Simulation summary

1. CsMgBr3 (P63/mmc), at 300 K: r²SCAN+rVV10 50% quantile of the κ_L-weighted phonon frequency distribution 58 cm-1, 90% quantile of the κ_L-weighted phonon frequency distribution 226 cm-1
2. Sn2RuNiTa2 (I-42d, #122), at 600 K: DFT (r2SCAN) 50% quantile of the κ_L-weighted phonon frequency distribution 55 cm-1, 90% quantile of the κ_L-weighted phonon frequency distribution 127 cm-1
3. PtMgSr2O6 (R-3, #148), at 300 K: DFT (r2SCAN) 50% quantile of the κ_L-weighted phonon frequency distribution 84 cm-1, 90% quantile of the κ_L-weighted phonon frequency distribution 365 cm-1
4. Sr3Te2S (P-3m1, #164), at 600 K: r²SCAN+rVV10 50% quantile of the κ_L-weighted phonon frequency distribution 52 cm-1, 90% quantile of the κ_L-weighted phonon frequency distribution 104 cm-1